Calculated properties

Within DFT (r2SCAN), Ca$_{2}$Rh$_{3}$P [R-3m] is found to have a shear modulus of elasticity of 53 GPa and a Young modulus of 141 GPa. Within HSEsol, Cd2Zn2Te3Se [C2] is found to have a total (electronic + ionic) dielectric constant of 9.9. Zr$_{2}$Hg [I4/mmm] was studied in Meep, on r2SCAN, where its image contrast of the mask's dense lines equals 93.0 % and its mask ΔBF between two pitches equals 12.5 nm. Ag$_{2}$HgSiSeS$_{3}$ [Cm] (gap: own, wavelength: 589, thickness: 500) was studied in r2SCAN with independent particles and r2SCANh's gap, at long wavelengths, where its static refractive index in the independent-particle approximation equals 2.596 and its static birefringence Δn (IPA) equals 0.093. Within DFT (r2SCAN), Fe$_{8}$Si [I4/mmm] is found to have an atomic volume of 11.7 Å3/atom. Na$_{3}$In$_{2}$Sn [P2$_{1}$/m] was studied in DFT (r2SCAN), where its mass density equals 4.39 g/cm^3, its signed distance to the hull of all other phases (positive above) equals 24 meV/atom, its cohesive energy per atom equals 2.12 eV/atom and its DOS at E$_{F}$ equals 0.28 per eV per atom. Within r2SCAN+rVV10, ZnInAsTe [R3m] is found to have a maximum directional lattice thermal conductivity at room temperature from the Boltzmann transport equation with r2SCAN of 13.23 W/m·K. Na$_{4}$Cu$_{3}$FeO$_{8}$ [R-3m] was studied in r2SCAN+U, where its max. atomic moment equals 4.01 μ_B, its magnetization equals 0.00 T and its FM stabilisation energy against the most favourable competing order equals -2 meV per magnetic atom. RuSb [Pnma] was studied in DFT (r2SCAN), where its formation energy equals -0.15 eV/atom. Tb2S3 [Pnma] (wavelength: 950, thickness: 2000, diameter: 20, bias: 3, gap: HSE06, bands: semilocal) was studied in AMSET (on r2SCAN's bands), where its μ$_{e}$ in the photodiode equals 66.0 cm2/V·s and its μ$_{p}$ in the photodiode equals 27.3 cm2/V·s. Within hybrid DFT (HSE06), CuC$_{4}$N$_{2}$H$_{4}$Cl$_{2}$ [C2/m] is found to have a theoretical VBM–CBM gap of 2.87 eV. Within ensemble Monte Carlo (on r2SCAN's valleys corrected by HSE06), MgGeAs$_{2}$ [I-42d] is found to have an electron drift velocity reduction from E$_{peak}$ to 2E_peak (T = 600 K) of 28 %, a peak electron drift velocity at 600 K of 0.525 10⁷ cm/s, an electric field to reach 90% of the maximum electron drift velocity at 600 K of 6.1 kV/cm, a longitudinal electron mobility (∥ E, Monte Carlo, 600 K) of 1000 cm2/V·s, a field of maximum electron drift velocity E$_{peak}$ (T = 600 K) of 9.0 kV/cm and an average electron energy at 100 kV/cm and 600 K of 0.397 eV. Within r2SCAN, quasi-harmonic to first order, MgZr$_{2}$O$_{5}$ [Cmcm] is found to have a thermal expansion coefficient along the c axis at room temperature calculated with r2SCAN of 8.5 10⁻⁶/K. Y$_{3}$GaS$_{6}$ [Cmc2$_{1}$] was studied in r2SCAN with independent particles and HSE06's gap, at 589 nm, where its double refraction at 589 nm (if that is longer than the direct-gap wavelength) equals 0.061 and its n at 589 nm (for ħω < direct E$_{g}$) equals 2.54. ilmenite-type MnSnO$_{3}$ was studied in HSE06, on the structure from r2SCAN, where its ε$_{∞}$ (HSE06) equals 4.00. Within PBEsol, from the optical spectrum, Zr$_{5}$Ga$_{4}$ [P6$_{3}$/mcm] (wavelength: 1550, thickness: 10) is found to have a free-carrier plasma frequency ω$_{p}$ of 2.73 eV. Within DFT (r2SCAN), a (3 3 1)-oriented surface of C15 HfMo$_{2}$ is found to have a surface formation energy of 3.01 J/m^2. Within DFT (r2SCAN), SrLu2O4 [Cmcm] is found to have a κ$_{ph}$,a (300 K, r2SCAN BTE) of 12.42 W/m·K, a r2SCAN lattice thermal conductivity κ$_{L}$ in the b direction at room temperature from the phonon Boltzmann equation of 7.98 W/m·K, a lattice thermal conductivity along the c axis at room temperature (BTE, r2SCAN) of 6.34 W/m·K, a phonon mean free path at 50% cumulative lattice thermal conductivity at room temperature (BTE, r2SCAN) of 27.5 nm, a direction-averaged phonon thermal conductivity of the isotopically pure crystal at room temperature from the Boltzmann transport equation with r2SCAN of 8.93 W/m·K and a four-phonon scattering fraction for heat-carrying modes at room temperature from the Boltzmann transport equation with r2SCAN of 7.4 %. Mg$_{3}$FeGe$_{2}$O$_{8}$ [Pmc2$_{1}$] was studied in HSE06, on the structure from r2SCAN+U, where its high-frequency dielectric constant ε$_{∞}$ equals 3.11. Within DFT (r2SCAN), a (2 3 0)-oriented surface of Cd$_{2}$SnSiN$_{4}$ [Pmn2$_{1}$] is found to have a surface formation energy of 1.43 J/m^2. MgFe$_{2}$ [Fd-3m] was studied in DFT (r2SCAN), where its formation energy equals 0.16 eV/atom. A (2 1 0)-oriented surface of Al$_{2}$SeO$_{6}$ [P4$_{2}$/mnm] was studied in DFT (r2SCAN) (remark: may be polar), where its surface formation energy equals 1.51 J/m^2. Cs$_{2}$SnP$_{2}$ [Ibam] was studied in r2SCAN+rVV10, where its mass density equals 4.05 g/cm^3, its signed distance to the hull of all other phases (positive above) equals 11 meV/atom and its cohesive energy per atom equals 2.95 eV/atom. LaY$_{7}$O$_{12}$ [C2/c] was studied in hybrid DFT (HSE06), where its magnetic moment per atom equals 0.00 μB/atom. Within rev-vdW-DF2, CsRh2As2 [I4/mmm] is found to have a formation energy of -0.62 eV/atom. AuInAl [F-43m] (spin-orbit: if heavy) was studied in the bands' velocities (r2SCAN, with PBEsol's spin-orbit correction), where its Drude plasma energy at the r2SCAN level, with any correction for the spin-orbit interaction equals 7.28 eV. The (11-1) surface of NaNdBr4 [P-1] was studied in r2SCAN+rVV10 (remark: 4f levels left out), where its E$_{vac}$ − E$_{VBM}$ equals 7.28 eV. Within Boltzmann equation in PET-MAD, on a structure that the potential relaxed and DFT didn't, CaAl$_{2}$O$_{4}$ [P2$_{1}$/m] (temperature: 300) is found to have a mean LTC at room temperature (phonon Boltzmann equation, machine-learned force field) of 14.01 W/m·K, a maximum directional lattice thermal conductivity κ$_{lat}$ at room temperature (BTE with MLIP force constants) of 19.06 W/m·K, a MLIP-BTE phonon thermal conductivity at room temperature, minimised over all directions of 9.26 W/m·K, a MLIP-based Boltzmann-transport lattice thermal conductivity anisotropy (highest/lowest direction) at room temperature of 2.06, an isotopically pure mean κ$_{L}$ at room temperature (MLIP, BTE) of 14.12 W/m·K and a MLIP-predicted mean relative line width of the phonon modes at room temperature from the Peierls-Boltzmann equation of 1.22 %. Within r2SCAN+rVV10, K2S5 [P212121] is found to have a shear modulus of elasticity of 9 GPa and a Young modulus of 24 GPa. NbTeSe [R3m] was studied in DFT (r2SCAN) (remark: the magnetic order is undecided), where its magnetic moment per atom equals 0.29 μB/atom. Within DFT (r2SCAN), InZr$_{2}$S$_{4}$ [P2/m] is found to have a polarised reflectance contrast ΔR at 633 nm of 5 points, an imaginary part of the interband dielectric function averaged over 800–2500 nm of 1.7, a mean absorption cross section per unit volume of a small sphere in water at wavelengths from 700 to 1350 nm of 8.7 μm² per μm³ and a mean absorption cross section per unit volume of a small sphere in water at wavelengths from 400 to 700 nm of 9.7 μm² per μm³. Within r2SCAN+U, columbite-type NiV$_{2}$O$_{6}$ [Pbcn] is found to have a theoretical VBM–CBM gap of 2.14 eV.